Calculated properties

## tetragonal scheelite BiVO4
DFT-LDA results
computed widest gap near the Fermi level: 2.168 eV
computed gap between filled and empty levels: 2.168 eV

## Sc4AgCu in P4/mmm, tetragonal
r²SCAN results
lattice constant a: 3.320 Å
lattice constant c: 11.25 Å
density: 4.706 g/cm³
mean distance to the nearest neighbour: 2.886 Å
shortest distance between two atoms: 2.822 Å

## lacunar spinel V4GeSe8, (001) surface, 5.0 Å thick film
PBEsol+DMFT results
largest lasting moment of a d shell in the paramagnet: 0.892 μB
largest instantaneous moment of a d shell: 1.972 μB
mass enhancement of the quasiparticles: 2.335

## NbMo2 in I4/mmm, (001) surface, 19.1 Å film
r²SCAN results
density of states within about 0.2 eV of the Fermi level: 1.008 states/eV per atom

## Rb3O4F in I4/mmm, tetragonal
r²SCAN results
formation energy: -1.30 eV/atom

## In5AlAs2Sb4 in P1, triclinic, point defect Te(Sb) (site 2 of 4), 1/12 substitution
r2SCAN+rVV10+SOC results
remark: doubtful: it includes the strain energy of another functional's geometry
substitution energy: -0.01 eV

## Y9Al3N2 in P-3m1, neutral Al vacancy (site 2 of 2), 28-atom cell
DFT-LDA results
density of states within about 0.4 eV of the Fermi level: 0.827 states/eV per atom

## La2Sc in Immm, orthorhombic
HSE results
density of states within about 0.4 eV of the Fermi level: 1.148 states/eV per atom

## CaZn2GaAl, (100)-oriented film, ~10 Å slab cut parallel to the {100} planes of the tetragonal parent structure
HSE results
work function: 3.97 eV

## AuAg2In in P4/mmm, tetragonal, neutral point defect Ne(i), 32-atom cell, μi = μi(pure element)
GGA-PBEsol results
formation energy: 3.95 eV

## Sn3GeO5 in P21
M08-HX results
computed widest gap near the Fermi level: 4.514 eV
computed gap between filled and empty levels: 4.514 eV

## MgCdZn4O6 in Cmmm, orthorhombic
DFT-LDA results
remark: doubtful: the gap is so narrow that the bands may be inverted
hole mass (harmonic mean over directions): 0.652 m_e

## AuAgBiSe3 in P21/m, monoclinic, neutral point defect Au(Bi), 24-atom simulation cell
r²SCAN results
mean outward shift of the defect site's first shell of neighbours: -0.167 Å
largest shift of a host atom: 0.509 Å

## monoclinic Ba2BiTaO6, point defect Pd(Bi), 1/4 substitution
r²SCAN results
lattice constant a: 10.41 Å
lattice constant b: 6.012 Å
lattice constant c: 6.062 Å
mean distance from the doped site to its 6 nearest neighbours: 2.186 Å
change in volume per atom: -2.502 %

## B2 LaAg
r²SCAN results
lattice constant a: 3.816 Å
density: 7.375 g/cm³
mean distance to the nearest neighbour: 3.305 Å
shortest distance between two atoms: 3.305 Å
lab value: a = 3.814 Å (CsCl type, polycrystal, 298 K, X-ray diffraction)

## ordered CdS0.5Te0.5 in Pmc21, orthorhombic, (010) surface, 22.5 Å thick film
HSE results
computed band gap: 1.43 eV

## ordered In0.25Ga0.75P in Amm2, orthorhombic, point defect Te(P) (next to 4 Ga), 1/16 substitution
HSE results
remark: doubtful: it includes the strain energy of another functional's geometry
substitution energy: 1.35 eV

## α-MoB2 in P6/mmm, K substituting for Mo, 1 in 8
r²SCAN results
substitution energy: 3.93 eV

## Al2AsSb in P3m1
HSE results
computed smallest direct gap: 1.160 eV

## Ti3Pt4Si4 in C2/m, monoclinic, point defect Ga(Si) (next to 6 Pt and 3 Ti), 1/12 substitution
HSE results
density of states within about 0.4 eV of the Fermi level: 0.305 states/eV per atom

## Nb2CoIr in Pmn21, orthorhombic
r²SCAN results
formation energy: -0.31 eV/atom

## orthorhombic BeSiN2, point defect Pd(Si), 1/16 substitution
DFT-LDA results
net spin moment of the cell: 2 μB
largest spin moment on one atom: 0.704 μB

## Ca5Cu2In in Fmmm, orthorhombic
HSE results
density of states within about 0.4 eV of the Fermi level: 0.518 states/eV per atom

## Ti6CO2 in Pnnm, orthorhombic, (001) surface, 8.9 Å thick film
r²SCAN results
work function: 3.13 eV

## CsAuCdSe2 in C2/m, monoclinic, neutral point defect Au(Cd), 30-atom simulation cell
r2SCAN+D4 results
computed widest gap near the Fermi level: 1.861 eV
computed gap between filled and empty levels: 0.000 eV

## RbKCaH4 in I4mm, tetragonal
TPSS results
remark: doubtful
hole mass (harmonic mean over directions): 2.266 m_e

## Ru5Rh, (100) film, about 12 Å thick ({10-11} on the underlying hexagonal axes), with Ni for the outermost Ru
HSE results
work function: 4.89 eV

## ZrTiSnS6, freestanding sheet
DFT-LDA results
computed widest gap near the Fermi level: 0.444 eV
computed gap between filled and empty levels: 0.444 eV

## Y2NiAs2 in P63/mmc, (11-20) surface, 4.0 Å film
PET-OMat-S (machine-learned potential) results
surface energy: 1.13 J/m2

## CoPt4Ni3Si8 in Pm, monoclinic, neutral point defect V(Pt) (site 1 of 4), 32-atom simulation cell
r2SCAN+rVV10 results
density of states within about 0.4 eV of the Fermi level: 0.252 states/eV per atom

## TiMo2Ga2 in P4/mbm, tetragonal
MACE-MPA-0 (machine-learned potential) results
bulk modulus: 195 GPa

## Sr2FeReO6 in I4/m, tetragonal, (100) surface, 8.3 Å thick film
r²SCAN results
remark: doubtful
mean distance to the nearest neighbour: 1.978 Å
distance between the film's outermost nuclei: 8.338 Å
shortest distance between two atoms: 1.729 Å